DFT results

DFT-PBE gives BiGaO3 in P6_3/mmc (cell parameters taken from LuGaO3) (remark: doubtful) a theoretical lowest direct band-gap energy E_dir of 1.887 eV.